Simulation summary

scheelite-type ZrSiO4, Zn replacing Si, substituted fraction x = 1/8; N12; computed largest spacing between adjacent energy levels near the Fermi level: 3.862 eV; computed energy of the lowest unoccupied state relative to the highest occupied state: 0.000 eV [expt.: undoped ZrSiO4 (amorphous): band gap = 6.0 eV]
NiCuAl3 intermetallic, (11-20) film, t ≈ 8 Å, outermost Al atoms replaced with In; DFT-LDA (remark: doubtful); density of states within about 0.2 eV of the Fermi energy: 0.538 states/eV per atom